ZnMg4Sc5 (space group P4/mmm, No. 123) / r²SCAN / Drude plasma frequency: 3.18 eV / root-mean-square Fermi velocity: 3.09 ×10⁵ m/s / resistivity–mean free path product (ρλ): 16.8 ×10⁻¹⁶ Ω m² / ωp,min: 2.91 eV / highest plasma frequency ωp in any direction: 3.31 eV / ρ0λ along the best axis: 15.2 ×10⁻¹⁶ Ω m²